| Compound | Symmetry | Theory | Result |
|---|---|---|---|
| Ba$_{2}$Fe$_{5}$BO$_{11}$ | No. 143 | a learned potential, on a structure that the potential relaxed and DFT didn't | MLIP-relaxed volume (no DFT relaxation) 12.97 Å³ per atom; E$_{f}$ (MLIP energy and geometry, not DFT-relaxed) -2.239 eV per atom; energy relative to competing phases from a machine-learning potential, on a geometry optimized with the potential but not with DFT 10 meV per atom |
| RbBe$_{3}$FeF$_{9}$ | No. 174 | r2SCAN | volume 14 Å³ per atom |